| Compound | Symmetry | Case | Theory | Result |
|---|---|---|---|---|
| BiZnF5 | C2/c | hole transport | r²SCAN + SOC | Seebeck coefficient α for a doping density of 1e+18/cm³ at 600 K 746 μV K⁻¹; Seebeck coefficient α for a doping density of 1e+19/cm³ at 600 K 548 μV K⁻¹; Seebeck coefficient α for a doping density of 1e+20/cm³ at 600 K 350 μV K⁻¹; Seebeck coefficient α for a doping density of 1e+21/cm³ at 600 K 154 μV K⁻¹ |
| Sn2O(SO4) | P-421c | - | r²SCAN | band center of the strongest IR absorption 1089 1/cm; highest infrared intensity among the vibrational modes 2099 km/mol; sum of IR intensities 6888 km/mol; highest polar longitudinal optical phonon frequency 1164 1/cm |
| Ba3W2O9 | R-3m | electrons in the conduction band | HSE06 + SOC | Seebeck coefficient α for a doping density of 1e+18/cm³ at 600 K -614 μV K⁻¹; Seebeck coefficient α for a doping density of 1e+19/cm³ at 600 K -417 μV K⁻¹; Seebeck coefficient α for a doping density of 1e+20/cm³ at 600 K -228 μV K⁻¹; Seebeck coefficient α for a doping density of 1e+21/cm³ at 600 K -89 μV K⁻¹ |
| D019 ZrNi3 | - | - | r²SCAN | TCR at room temperature 0.38 % per K; specific electrical resistance at 77 K 2.7 uOhm cm; 300 K current-weighted mean free path of conduction electrons 41 nm; Drude scattering time τ at room temperature 39 fs; Wiedemann–Franz electronic thermal conductivity at room temperature 34 W/m·K; unscreened plasma energy ħω_pl 2.4 eV |
| Nb2PdS6 | C2/m | - | HSE06 + SOC | thermopower S (undoped, best-conducting direction, 300 K) -29 μV K⁻¹; thermopower S (undoped, best-conducting direction, 600 K) -10 μV K⁻¹; thermopower S (undoped, best-conducting direction, 900 K) -3 μV K⁻¹; S (undoped, second-best conducting axis, 300 K) 10 μV K⁻¹; S (undoped, second-best conducting axis, 600 K) 41 μV K⁻¹; S (undoped, second-best conducting axis, 900 K) 36 μV K⁻¹ |
| MgMn2Si4O12 | C2 | - | r²SCAN+U and HSE06 | maximum longitudinal piezoelectric stress coefficient 0.45 C/m2; highest longitudinal piezoelectric charge constant d 2.2 pC/N; highest shear-mode piezoelectric charge coefficient 3.9 pC/N; magnitude of the hydrostatic piezoelectric strain constant 2.1 pC/N; piezoelectric voltage constant g33 maximized over crystal orientation 32.2 mV m/N; maximum thickness-mode electromechanical coupling coefficient k_t² 1.3 % |
| LaYS3 | P21/m | T/K = 600 | r²SCAN | frequency below which phonons contribute 50% of κL in 100 nm grains 50 1/cm; frequency below which phonons contribute 90% of κL in 100 nm grains 145 1/cm |
| Na3SmBr6 | R-3 | electrons in the conduction band | HSE | Seebeck coefficient α for a doping density of 1e+18/cm³ at room temperature -733 μV K⁻¹; Seebeck coefficient α for a doping density of 1e+19/cm³ at room temperature -535 μV K⁻¹; Seebeck coefficient α for a doping density of 1e+20/cm³ at room temperature -337 μV K⁻¹; Seebeck coefficient α for a doping density of 1e+21/cm³ at room temperature -142 μV K⁻¹ |